Hf3ZrS2Se4Te2 [Cm]
functional: HSE06+D3(BJ)
enthalpy of mixing ΔH_mix from the Pm end members Zr2SSe2Te and Hf2SSe2Te: 1.423 meV per atom

monoclinic HfZr3S2Se4Te2 [Cm]
functional: DFT (LDA)
remark: doubtful: it includes the strain energy of another functional's geometry
enthalpy of mixing ΔH_mix from the Pm end members Zr2SSe2Te and Hf2SSe2Te: 1.429 meV per atom